First-principles data

Au2F5 (No. 2); r2SCAN; magnetic moment 0.0 μB per atom
Rb2CeBiSe4 (No. 10); r2SCAN+rVV10; magnetic moment 0.0 μB per atom